First-principles data

We ran DFT-HSE06 on a neutral N vacancy (site 2 of 3) in Zr3Nb2MoN6 (space group P-6m2) (48-atom cell) and found that its density of states within about 0.4 eV of the Fermi level is 0.350 states/eV per atom. When a neutral N interstitial in HgSb2 (space group P-3m1) (27-atom cell) is calculated with DFT-r2SCAN, the density of states within about 0.4 eV of the Fermi level is 0.282 states/eV per atom.